Calculated properties

Calculations on Li4GaH4 (I4/m, #87) with PET-OMat-S (machine-learned potential) (remark: without LO-TO splitting) yield a highest zone-center phonon of 1092 cm⁻¹. With MACE-MPA-0 (machine-learned potential), we obtain for Cu3Ag3Sn2 (P4mm, #99) a volume of 17.2 Å³ per atom. Calculations on K3TaNb2O9 (Cm, #8) with PBE yield an electron effective mass of 0.52 electron masses. With HSE06@PBE, we obtain for NaBe2BO3F2 (R32, #155) (5 GPa) a theoretical band gap of 8.91 eV. Calculations on ZrTi3O8 (Cm, #8) with revPBE yield a theoretical band gap of 2.83 eV. With LDA, we obtain for RhNiCu (I4mm) (+2% biaxial strain in the (001) plane) a density of states within about 0.2 eV of the Fermi level of 1.630 states/eV per atom, a mean Fermi velocity of 2.279 10⁵ m/s, a spin polarisation near the Fermi level of -20.48 % and a largest spin moment on one atom of 0.467 μB. Calculations on WReS3Se (P3m1) with PBE+D3(BJ) yield a volume of 18.0 Å³ per atom. When unstrained CdS (P63mc) is measured, the band gap is 2.4 eV (bulk). Calculations on hexagonal cadmium monosulfide (uniaxial strain ε = +1.2% along [0001]) with mBJ yield a theoretical smallest direct gap of 2.705 eV.